Computed values

- the aqueous cleavage of the Si-O bond of Si(OSiH3)3-OH (a cluster model of SiO2) by HF with H3O⁺, 3 further explicit waters, etchant at 1 mol/L, its parts already together, associative path: DLPNO-CCSD(T)/CBS//B3LYP-D4 plus ωB97M-V/SMD solvation (remark: this method missed its lab check) ΔG‡ at 25 °C (maximum rise in G from the reactants or any prior minimum) 82.5 kJ mol⁻¹, lg(k/s⁻¹) per bond from Eyring theory at 25 °C and c(preassociated etchant) = 1 mol/L -1.7
- dissociation of CH₃C(CH₃)NH* into CH₃C(CH₃)N* and H* on Si-terminated hexagonal MoSi₂(10-11): harmonic transition-state theory on optB88-vdW//rev-vdW-DF2 (remark: the same calculation in rev-vdW-DF2 missed its lab check on barriers) log10(k_f/s⁻¹) at 200 °C 4.1, log10(k_f/s⁻¹) at 300 °C 6.1, log10(k_f/s⁻¹) at 400 °C 7.4, log10 of the reverse reaction rate per site in s⁻¹ at unit coverages and 300 °C 1.8, common logarithm of the reaction probability per molecule striking the surface from the gas at 300 °C 0.0
- InGaZnO₄ in the amorphous phase, O atom (neighbours Ga at 1.86 Å (which has 4 O), Zn at 1.93 Å (4 O), In at 2.11 Å (5 O)), sample 8, generated by quenching, no defect introduced, smeared by 1 eV, energy axis anchored to the peak position measured for ZnO: LAK with a full core hole on r2SCAN geometries (remark: such values missed their lab check; a learned potential made the glass) onset energy of the oxygen K-edge NEXAFS spectrum at the 0.25 Mb level 531.45 eV, center of gravity of the O K-edge absorption from 528 to 548 eV 538.90 eV, 1st peak energy in O K-XANES (of 3 peaks) 532.8 eV, energy of the 2nd of 3 peaks in the O K-edge XANES 536.0 eV, O K-edge absorption peak energy (3rd of 3 peaks) 545.7 eV
- (101) surface of α-cristobalite SiO₂ with 4.9 Q³ silanols/nm², band of the Si-H stretch of SiH2 bonded to two O (2 modes per cell) at the reacting site after the step O-SiH3* + H2O → O-SiH2(OH)* + H2 (earlier: SiH3(NiPr2) binds at O-H and loses NiPr2 as HNiPr2), A_cell = 1.6 nm²: rev-vdW-DF2 (remark: not checked against measurements; the product may have lower forms) infrared intensity per cell for polarization perpendicular to the surface 35 km/mol
- threefold-coordinated Si atom (C_3≡Si•) near the interface of SiO₂ on polar 4H-SiC faces, 0.8 Å into the 4H-SiC from interface 1, the Si face, (0001), of 4H-SiC against SiO2, total charge 0, reaction: Si• + H2 → Si-H + H: HISS (remark: one path at one site in one model; the released atom ends up bonded, not free; the same calculation in HSE06 missed its lab check) E_a (forward) 1.04 eV, reverse barrier 2.45 eV, reaction energy, ΔE -1.41 eV
- bare Ru(0001), surface Ru atom (bonded to 9 Ru, and to Br of the adsorbate; level with the adsorbate-free surface's top heavy atom; one of 9 alike) beside reacted SiBr4 (split into BrSi (on Ru) and 3 × Br (on Ru)), coverage 0.99 per nm²: r2SCAN on r2SCAN+rVV10 geometries (remark: other products may be lower) Ru Bader charge (ground state) 0.06 e, final-state partial charge on Ru from Bader analysis, including the charge of the core hole -0.23 e, spread of the Ru 3d5/2 initial-state shifts across like atoms (highest minus lowest) 0.14 eV
- BuSH adsorbed on W(110), with half a layer of O in threefold hollows (2×1), coverage 0.88 per nm², reacted: split into C4H9S (on W) and H (on W), 1 S-H bond opened: vdW-DF2 (remark: not checked against measurements; other products may be lower) E_ads for reactive adsorption from the gas phase (negative if exothermic) -1.63 eV
- substrate-free HfO₂ film with a thickness of 6 cation layers, cut parallel to the (001) plane of the polar Pca21 crystal, polar c axis, Cl⁻ adsorption on the positive face and H⁺ adsorption on the negative face, 1 of each per 26 Å² surface cell: r2SCAN+rVV10 (remark: not checked against measurements) relative polar displacement (film center/bulk, along P_bulk) 110 %, magnitude of the in-plane cation–anion polar displacement at the film center 0.016 Å, relative cation–anion displacement at the centre of the film (positive for cations shifted towards the positive surface) 0.317 Å
- previously adsorbate-free (110) face of rutile-structure TiO₂ loaded with 3.5 HCl per square nanometer, A = 1.15 nm² per surface cell: HSE06//r2SCAN+rVV10 (remark: a rebuilt layer, which a real surface needn't reach; sensitive to the slab's thickness) HOMO level of the slab's upper half relative to vacuum -8.67 eV, lowest unoccupied eigenvalue of the upper half of the slab, aligned to the vacuum level -5.19 eV
- reaction Mo((CH3)3CN)Cl* → Mo((CH3)3CN)* + Cl* on Mo(110): rev-vdW-DF2 (remark: this method missed its lab check) energy barrier for the surface reaction from the adsorbed initial state 0.36 eV
- c-BN, H interstitial, charge +1, atom: B with 1 H at 1.40 Å and 3 N at 1.46 to 1.51 Å, 1.4 Å from the defect: r2SCAN ΔSCF (remark: such values missed their lab check, which had only other elements) B 1s XPS chemical shift relative to the defect-free host 1.79 eV, initial-state component of the boron 1s XPS chemical shift, referenced to the defect-free host 1.88 eV, final-state contribution to the B 1s core-level shift relative to the perfect crystal -0.09 eV
- isolated slab with 8 metal-atom layers built from bulk P21/c ZrO₂ in the (110) orientation, 3 × (O → NH) per face per cell, cell area 39 Å²: one-shot HSE06 on r2SCAN+rVV10 orbitals and geometries (remark: not checked against measurements; sensitive to the arrangement of H; the k-mesh can miss a band edge) E_vac − E_CBM(bulk) averaged over both faces 0.84 eV
- Si-I, complex of substitutional In and an O interstitial, charge 0, spin 1/2, about Cs symmetry, nucleus: Si with 4 Si at 2.35 to 2.36 Å, 5.82 Å from the atom with the most spin: DD-PBE0 on HSE06 geometries atomic spin population (Voronoi partitioning) 0.045 electrons
- bare TiN(100), reaction MoCl5 → MoCl4* + Cl* at a full inhibitor layer of pivalic acid (bound by tBuCOOH → C5H9O2* + ½ H2; 3.9 per nm²), less one molecule per cell,, 1.78 nm² cell, gas at 10 Pa: transition-state theory on r2SCAN+rVV10 (remark: not checked against measurements; a product has no bond to the surface, and might desorb; each molecule is taken to wait as the bound ion; the adsorbed precursor is ionized, so this holds only at about one per cell; the product can fall back, so it assumes a further step that takes 1 s; with estimated vibrations) log10 of the site-normalized net reaction rate in s⁻¹ at 250 °C, with competing channels neglected 2.9, log10 of the site-normalized net reaction rate in s⁻¹ at 400 °C, with competing channels neglected 1.1, log10 of the site-normalized net reaction rate in s⁻¹ at 550 °C, with competing channels neglected -1.7
- Zr substituting for Al at the Σ3 (111)[1-10] symmetric tilt grain boundary in CsCl-type NiAl, most stable site, one solute atom per 0.57 nm²: DFT-r2SCAN distance from the Zr solute to the nearest Ni atom 2.65 Å, distance from the Zr solute to the nearest Al atom 3.00 Å, q_Bader of the Zr solute 1.58 e, volume of the Voronoi polyhedron around the Zr solute 14.9 Å^3
- diffusion of the Si self-interstitial along the metastable form of the coincidence interface of C54 TiSi2(001) with N-terminated wurtzite AlN(000-1), 4 surface cells matched to 9, twisted by 0.1°, AlN under 2.5% and 1.9% strain, shortest axis taken as a and longest as c: DFT-r2SCAN (remark: this method missed its lab check; an idealized interface; the defect's lowest form includes an antisite, and might come apart; the clean interface may be only metastable) defect formation energy at the boundary minus that of the same defect in bulk TiSi₂ -2.14 eV
- monoclinic (P21/c) HfO2 with Ce on 6.25% of the cation sites, clamped to the polar phase's (001) plane at +1% biaxial strain, in its own lowest orientation, one quasi-random Hf30Ce2O64 cell: r2SCAN+rVV10 effective coordination number of Ce 6.7, mean bond distance of Ce to its bonded neighbours 2.255 Å, effective coordination number of Hf 6.8, mean bond distance of Hf to its bonded neighbours 2.137 Å, effective coordination number of O 3.4, mean bond distance of O to its bonded neighbours 2.143 Å
- an isolated pair of neutral Ge and Zr atoms, lowest electronic state found, the interaction energy over the bare nuclei's repulsion: scalar-relativistic r2SCAN (remark: not checked against measurements) Coulomb screening factor for atoms 0.7 Å apart 0.0232, Coulomb screening factor for atoms 0.8 Å apart 0.0158, Coulomb screening factor for atoms 0.9 Å apart 0.0112
- interstitial O at the metastable form of the coincidence interface of IrAl(110) with O-terminated α-quartz SiO2(0001), 1.27 nm² of interface per solute atom, surface cell ratio 10:6, relative rotation 0°, residual SiO₂ strain 1.4% / -0.6%: DFT-PBEsol (remark: the same calculation in r2SCAN missed its lab check; an idealized interface, with no sites tried inside the SiO2; the partner has distorted; the clean interface may be only metastable; the conductor would break within itself first; the fracture surfaces are metastable; the bare oxygen-rich face may have a lower form) solute-induced change in the work of separation per solute atom in the Rice-Wang model, solute on the IrAl side after fracture (negative = embrittling) -1.82 eV
- gas-phase dissociative electron attachment e⁻ + CF2=CFCH=CH2 → CH2CHCFCF⁻ + F, parent molecule: 1,1,2-trifluoro-1,3-butadiene: B2GP-PLYP-D3(BJ)//ωB97X-D3(BJ) (remark: not checked against measurements) reaction threshold energy from thermochemistry at 0 K 3.15 eV
- Sr(Hf) substitutional point defect at the 180° domain wall with (100) wall plane in FE orthorhombic Pca2_1 HfO₂, no sign change of the tetragonal X_2⁻ mode, polar layers in register, net charge -2, defect at fractional position (0, 0, 0) of the nonpolar parent, wall area 51 Å² per defect, wall migration by the shift-inside path (O stays in its cation tetrahedron): r2SCAN on r2SCAN+rVV10 geometries (remark: not checked against measurements; the fixed cell favours places midway through a step; depends on the cell's width; uncorrected for its images' field, which can attract the wall) E_a for domain-wall motion past the defect (overall, easy direction) 0.504 eV, E_a for domain-wall motion past the defect (overall, hard direction) 0.513 eV
- reaction Ir(MeCp)(chd)* → Ir(cyclo[C(CH2)CHCHCHCH])(chd)* + H* on Ir(111) precovered with 5.0 O per nm², 1.61 nm² cell, chd: 1,3-cyclohexadiene: harmonic transition-state theory on optB88-vdW//rev-vdW-DF2 (remark: the same calculation in rev-vdW-DF2 missed its lab check on clean surfaces' barriers; may be too fast, as any rise to the separated fragments isn't counted) log10(k_f/s⁻¹) at 200 °C 3.9, log10(k_f/s⁻¹) at 300 °C 5.5, log10(k_f/s⁻¹) at 400 °C 6.6
- an isolated pair of neutral Xe and Hg atoms, lowest electronic state found, classical scattering by the repulsive part of the potential, by centre-of-mass energy: scalar-relativistic r2SCAN (remark: not checked against measurements) elastic momentum-transfer cross section Q_m at 100 eV 6.12 Å², elastic momentum-transfer cross section Q_m at 300 eV 3.99 Å², elastic momentum-transfer cross section Q_m at 1000 eV 2.33 Å², elastic momentum-transfer cross section Q_m at 3000 eV 1.30 Å²
- gas-phase reaction BiH3 → BiH + H2: PBE0-D3(BJ) (remark: not checked against measurements; spin-orbit coupling is treated only roughly) enthalpy of reaction at 298 K 23.9 kJ mol⁻¹, reaction entropy at 298 K and 1 bar 104 J/(mol K)